Computed values

Q: What does MACE-MPA-0 (machine-learned potential) give for monoclinic MoTiSeTe₃ (C2/m) (remark: doubtful: it includes the strain energy of another functional's geometry)?
A: The formation enthalpy is -0.5 eV atom⁻¹.

Q: What does DFT (PBEsol) give for hexagonal AlGaZn₂Zr₂(112̄0) (P6̄m2) (slab thickness = 6.4 Å)?
A: The DOS near EF (about ±0.2 eV) is 0.906 states/eV per atom.